Simulation summary

Crystal & Symmetry & Case & expt. & Functional & Remark & Result \\
\hline
LiSbO2 & P4mm & sheet, 1 layer & - & HSE06@PBE & - & theoretical minimum direct band gap 3.953 eV \\
MgSn$_2$GeO$_4$ & Pm & ultrathin sheet, 2-layer & - & rVV10 & - & energy of cleavage 0.5 J/m^2 \\
CaSiGe & R3m & - & - & PET-OMat-S (machine-learned potential) & - & volume 23 Å³/atom \\
palladium (Pd) & Fm$\bar{3}$m & - & bulk modulus 195 GPa (fcc, 0 K) & PBEsol & - & bulk modulus B$_0$ 206 GPa \\
HgGeBrCl$_5$ & - & ultrathin sheet & - & LDA & doubtful & E$_{vac}$ − E$_{CBM}$ 5.2 eV \\
CoNiSi2 & Pmc21 & (010) surface, 17.2 Å film & - & PBEsol & - & vacuum work function 4.3 eV \\
orthorhombic mercuric oxide & - & - & band gap 2.19 eV (photoconductivity) & HSE06+D4 & - & theoretical widest gap in the density of states around E$_F$ 2.449 eV; theoretical energy gap between occupied and unoccupied states 2.449 eV \\
Nb2CN & R-3m & (10-10) surface, 3.6 Å film & - & PBEsol & - & surface energy γ 2.7 J/m^2 \\
BiSbSeTe2 & R3m & - & - & PET-MAD-S 1.6 (machine-learned potential) & doubtful: it includes the strain energy of another functional's geometry & heat of formation -0.2 eV/atom \\
ordered Ge$_{0.5}$Si$_{0.5}$O$_2$ & C222$_1$ & (1 1 0) slab, thickness t = 15.2 Å & - & PBE & - & VBM depth below vacuum 8.2 eV \\
FeNiB$_2$ & Pmn2$_1$ & (1 0 0) slab, thickness t = 9.2 Å & - & LDA & doubtful & vacuum work function 5.4 eV \\
IrPdGe & P4/nmm & Si$_{\mathrm{Ge}}$ defect, 1 of 8 replaced & - & r²SCAN & - & substitutional energy -0.9 eV \\
Ti$_2$NBr & P$\bar{6}$m2 & C$_{\mathrm{N}}$ defect, ε$_{biaxial}$ = -1%, strain plane (0001) in the ordered-cell basis, doping level 1/9 & - & PBEsol & - & DOS within ~0.4 eV of E$_F$ 0.584 states/eV per atom \\
indium monotelluride (InTe) & R3m & As$_{\mathrm{Te}}$ defect (site 2 of 2), 1 of 14 replaced & - & r2SCAN+D3(BJ) & - & cell length a 4.321 angstrom; length of lattice vector c 26.06 angstrom; average nearest-neighbor distance at the 3-coordinate dopant site 2.615 angstrom; volumetric strain based on volume per atom -2.307 % \\
Nb2VTiN4 & P-3m1 & neutral Nb-on-V antisite, 32-atom cell & - & PBEsol & - & mean outward relaxation of the nearest neighbours around the defect 0.056 angstrom; greatest distance moved by any host atom 0.060 angstrom \\
RuZnB4 & Pmm2 & (110) surface, 9.8 Å film & - & optB86b-vdW & - & theoretical VBM–CBM gap 0.0 eV \\
lithium zinc antimonide (LiZnSb) & Cmc2$_1$ & Cu$_{\mathrm{Zn}}$ defect, 1 of 8 replaced & - & SCAN & - & theoretical widest gap in the density of states around E$_F$ 0.412 eV; theoretical energy gap between occupied and unoccupied states 0.000 eV \\
PdNiGeSi & P2$_1$ & (0 0 1) slab, thickness t = 11.1 Å & - & PET-OMat-S (machine-learned potential) & - & surface energy γ 0.8 J/m^2 \\
In2AlP2As & Imm2 & (010) surface, 12.4 Å film & - & HSE06 & - & VBM depth below vacuum 5.6 eV \\
V$_3$CN$_2$ & P$\bar{3}$m1 & O$_{\mathrm{C}}$ defect, 1 of 4 replaced & - & r²SCAN & - & DOS within ~0.4 eV of E$_F$ 0.704 states/eV per atom \\
CaGa$_4$O$_7$ & C2/c & V$_{\mathrm{Ga}}^{0}$ defect (site 1 of 2), 24-atom supercell & - & PBE & doubtful & theoretical widest gap in the density of states around E$_F$ 1.810 eV; theoretical energy gap between occupied and unoccupied states 0.220 eV \\
CdHgZnSe$_3$ & Imm2 & - & - & PBEsol & - & theoretical energy gap between occupied and unoccupied states 0.043 eV \\
rock-salt ZrN & Fm-3m & (110) surface, 6.4 Å film & - & PBEsol & - & surface energy γ 2.9 J/m^2 \\
In$_2$AlAs$_3$ & I$\bar{4}$m2 & (1 0 0) slab, thickness t = 8.4 Å & - & optB88-vdW & - & VBM depth below vacuum 5.1 eV \\